DFT results

- rhombohedral AgIr3Sc4 (space group R-3m): GGA-PBEsol bulk modulus 155 GPa
- trigonal Al3InAs2Sb2(11-20) surface (space group P3m1), 10.6 Å thick layer: r²SCAN ionization energy 5.01 eV
- rhombohedral Sr2AsCl(11-20) surface (space group R-3m), 6.7 Å thick layer: GGA-PBEsol surface energy per unit area 0.76 J/m²
- Sn3NiRu2Sc3, (10-10) thin film, thickness ≈ 13 Å, indices referred to the ordered cell, Lu substituted for the outermost Sc: r²SCAN workfunction 3.71 eV
- cubic IrCo3Ti4As4 (space group P-43m): HSE cell volume per atom 14.8 Å3/atom
- hexagonal Co12Zr2P7 (space group P-6), Nb dopant on a Zr site (Nb_Zr) (18-fold site), 1/4 substitution: GGA-PBEsol substitution energy E_sub 1.48 eV
- monoclinic Zn12CoMg (space group C2/m), neutral Co-on-Zn antisite (Co_Zn) (site 2 of 4), 28-atom simulation cell, with respect to the elemental phases: GGA-PBEsol defect formation energy -0.23 eV
- hexagonal PtLaSb (space group P6_3mc), neutral interstitial La (La_i), 24-atom simulation cell, with respect to the elemental phases: OFR2 defect formation energy 2.15 eV
- monoclinic Pd5Pt2(001) surface (space group C2/m), 18.2 Å thick layer: HSE density of states N(E) averaged over approximately EF ± 0.2 eV 1.107 states/eV per atom
- orthorhombic TiZr2N (space group Immm): vdW-DF3-opt2 density of states N(E) averaged over approximately EF ± 0.2 eV 0.802 states/eV per atom, mean Fermi velocity ⟨vF⟩ 2.806 10⁵ m/s
- rhombohedral WRbCl6 (space group R-3m), vanadium dopant on a W site, 1/4 substitution: GGA-PBEsol spin polarization P close to the Fermi level 60.25 %, net spin magnetization integrated over the cell 3 Bohr magnetons, maximum site-projected spin moment 0.765 Bohr magnetons
- Mg2SeTe (space group R3m), (11-20) surface, 15.3 Å film: GGA-PBEsol surface energy per unit area 0.38 J/m²
- tetragonal Ta3Si2 (space group P4/mbm), Sn dopant on a Si site (Sn_Si), 1/12 substitution: r²SCAN unit-cell parameter a 6.733 Å, cell parameter along the c axis 3.519 Å, avg. dopant–NN distance (9 neighbors) 2.746 Å, ΔV/V (per-atom volumes) 2.132 %
- monoclinic MnTiO4 (space group P2_1/c), S dopant on an O site (S_O) (next to 1 Mn and 2 Ti), 1/24 substitution: AM05 (remark: doubtful: it includes the strain energy of another functional's geometry) substitution energy E_sub 4.34 eV
- Cu9Zn2Ge (space group P4/mmm): r²SCAN unit-cell parameter a 3.661 Å, cell parameter along the c axis 10.79 Å
- monoclinic Co4Fe5Ge(100) surface (space group C2/m), 5.7 Å thick layer: r²SCAN workfunction 4.28 eV
- monoclinic HfSeTe (space group C2/m), P dopant on a Se site (P_Se), 1/12 substitution: rVV10 density of states N(E) averaged over approximately EF ± 0.4 eV 0.188 states/eV per atom
- Gd2O3 (space group Ia-3), Er substituting for Gd (site 2 of 2), 1 in 16: r²SCAN net spin magnetization integrated over the cell 108 Bohr magnetons, maximum site-projected spin moment 6.860 Bohr magnetons
- FeRhPdZn (space group F-43m), (110) surface, 4.2 Å film: HISS theoretical Eg 0.00 eV
- tetragonal Zn4PdPt3Ca2 (space group P-4m2), Au dopant on a Zn site (Au_Zn) (site 2 of 3), 1/16 substitution: HSE (remark: doubtful: it includes the strain energy of another functional's geometry) substitution energy E_sub 0.63 eV
- monoclinic Ba4PoI4 (space group C2/m): HSE theoretical Eg 0.00 eV
- tetradymite (Bi2Te2S) (space group R-3m), Si substituting for Bi, 1 in 14: LDA net spin magnetization integrated over the cell 0.926 Bohr magnetons, maximum site-projected spin moment 0.349 Bohr magnetons
- tetragonal Ru5IrTa2Si4 (space group I4/mmm): HISS theoretical Eg 0.00 eV
- trigonal V3SrBa2O9 (space group P-3m1): r²SCAN (remark: doubtful: the cell and its end members may not have kept one structure) enthalpy of mixing ΔH_mix from the Pm-3m end members BaVO3 and SrVO3 1.771 meV per atom
- rhombohedral zirconium(IV) selenide (space group R-3m), 2D sheet, N = 2 layers: r²SCAN+D3(BJ) directionally averaged hole effective mass (harmonic mean) 0.203 m0
- LaScNi4 (space group F-43m), neutral La vacancy, 24-atom cell, from the pure elements: GGA-PBEsol defect formation energy 0.90 eV
- orthorhombic Cu4Ag3InCo2 (space group Amm2): GGA-PBEsol (remark: doubtful: the cell and its end members may not have kept one structure) enthalpy of mixing ΔH_mix from the I4/mmm end members CoAg2Cu2 and CoIn2Cu2 -35.89 meV per atom
- WPt6Ni (space group P4/mmm), neutral W vacancy, 32-atom cell: r²SCAN+rVV10 density of states N(E) averaged over approximately EF ± 0.4 eV 0.872 states/eV per atom, spin polarization P close to the Fermi level -22.70 %, net spin magnetization integrated over the cell 6.853 Bohr magnetons, maximum site-projected spin moment 1.152 Bohr magnetons
- V13Mo3 (space group Amm2), neutral V vacancy (site 3 of 7), 32-atom cell: SCAN+rVV10 density of states N(E) averaged over approximately EF ± 0.4 eV 1.265 states/eV per atom
- cubic GaRh3(111) surface (space group Pm-3m), 8.8 Å thick layer: r²SCAN mean nearest-neighbor separation 2.656 Å, height difference between the highest and lowest nuclei in the film 6.592 Å, min. internuclear distance 2.648 Å
- monoclinic In2PSb (space group Pm), Pb dopant on an In site (Pb_In) (site 4 of 6), 1/12 substitution: HSE theoretical E_LUMO − E_HOMO 0.000 eV
- cubic AlWTi2 (space group Fm-3m), neutral W-on-Al antisite (W_Al), 32-atom simulation cell, with respect to the elemental phases: PET-OMat-S (machine-learned potential) defect formation energy 1.28 eV